{"formula": "Ce-doped Zn₂SnO₄ (P₄₁₂₂), 12.5% Ce_Zn, 3.1×10²¹ cm⁻³", "case": "periodic neutral impurity centers, 4 O in the first coordination shell, pristine r2SCAN lattice vectors, non-SOC calculation", "xc": "r2SCAN", "remark": "not checked against measurements", "mean energy of the second-lowest majority-spin Ce f level in the conduction band (above the valence band edge) [eV]": 4.95, "bottom of the second-lowest majority-spin Ce f level in the conduction band (above the valence band edge) [eV]": 4.40, "top of the second-lowest majority-spin Ce f level in the conduction band (above the valence band edge) [eV]": 5.77, "filling of the second-lowest majority-spin Ce f level in the conduction band [%]": 0.0, "share on Ce of the second-lowest majority-spin Ce f level in the conduction band [%]": 86}